First-principles data

Ti2Ni (Fd-3m), Lu substituting for Ti (14-fold site), 1 in 16 by r2SCAN meta-GGA → lattice constant a 11.31 Å, mean distance from the doped site to its 14 nearest neighbours 2.966 Å, change in volume per atom 1.933 %
Cs$_{2}$VBr$_{6}$ (Fm$\bar{3}$m, No. 225), selenium dopant on a bromine site, 1 in 24 by r2SCAN meta-GGA → lattice constant a 10.77 Å, mean distance from the doped site to its nearest neighbour 2.173 Å, change in volume per atom 0.432 %
Pb4S2SeTe (P4mm), Sb substituting for Te, 1 in 4 by r2SCAN meta-GGA → lattice constant a 4.354 Å, lattice constant c 12.53 Å, mean distance from the doped site to its 6 nearest neighbours 3.120 Å, change in volume per atom -0.673 %
Cs2HgClBr3 (Immm) by r2SCAN meta-GGA → lattice constant a 5.522 Å, lattice constant b 5.614 Å, lattice constant c 17.55 Å
MoP$_{2}$ (Cmc2$_{1}$, No. 36), nitrogen dopant on a phosphorus site (5-fold site), 1 in 24 by r2SCAN meta-GGA → lattice constant a 3.151 Å, lattice constant b 11.11 Å, lattice constant c 4.980 Å, mean distance from the doped site to its nearest neighbour 1.797 Å, change in volume per atom -1.606 %
WAs$_{2}$ (C2/m, No. 12), germanium dopant on an arsenic site (6-fold site), 1 in 24 by r2SCAN meta-GGA → lattice constant a 9.080 Å, lattice constant b 3.344 Å, lattice constant c 7.710 Å, mean distance from the doped site to its 6 nearest neighbours 2.613 Å, change in volume per atom -0.161 %
β-Ti$_{3}$Au by r2SCAN meta-GGA → lattice constant a 5.087 Å; vs experimental value: a = 5.096 Å (A15, X-ray diffraction)
double perovskite Sr$_{2}$AlTaO$_{6}$, hydrogen dopant on an oxygen site, 1 in 24 by r2SCAN meta-GGA → lattice constant a 7.798 Å, mean distance from the doped site to its 2 nearest neighbours 1.999 Å, change in volume per atom 0.141 %